K2CuSb (Cmcm)
functional: DFT (PBE)
mass per unit volume: 3.27 g/cc
energy relative to the most stable decomposition products: 1 meV/atom
atomization energy per atom: 2.31 eV per atom